Calculated properties

With r2SCAN+rVV10, we obtain for In$_{8}$CuBiNi$_{2}$ in P422 an atomic volume of 21.2 Å3/atom.

With DFT-PBEsol, we obtain for Al$_{5}$P$_{2}$AsSb$_{2}$ in I$\bar{4}$m2 an atomic volume of 24.2 Å3/atom.